At the ensemble Monte Carlo (on r2SCAN's valleys corrected by HSE06) level, 6H-GaP (P63mc) (bands: hse06, direction: fastest, kelvin: 300, field: 100, length: 50) shows an electron drift mobility in the field direction from Monte Carlo simulation of 380 cm²/(V s).